r2SCAN shifted to the HSE06 gap run on monoclinic IrK2Rb2O4 (C2/m) finished: refractive index at long wavelengths = 1.87, electronic permittivity = 3.48, refractive index at 589 nm = 1.95, birefringence at long wavelengths = 0.258, birefringence at 589 nm = 0.312, onset of direct absorption at 1 per μm = 2.38 eV
r2SCAN shifted to the HSE06 gap run on hexagonal WFeLa3O6S3 (P63/m) finished: refractive index at long wavelengths = 2.60, electronic permittivity = 6.75, refractive index at 589 nm = 3.65, birefringence at long wavelengths = 0.329, birefringence at 589 nm = 2.115, onset of direct absorption at 1 per μm = 2.08 eV
r2SCAN shifted to the HSE06 gap + SOC run on tetragonal MgPb2Cl6 (P42/mnm) finished: refractive index at long wavelengths = 1.96, electronic permittivity = 3.85, refractive index at 589 nm = 2.03, birefringence at long wavelengths = 0.052, birefringence at 589 nm = 0.054, Abbe number = 18
r2SCAN+U+rVV10 shifted to the HSE06 gap run on Rb2NaTiBr6 (C2/m) finished: refractive index at long wavelengths = 1.81, electronic permittivity = 3.27, refractive index at 589 nm = 1.86, birefringence at long wavelengths = 0.024, birefringence at 589 nm = 0.032, onset of direct absorption at 1 per μm = 2.82 eV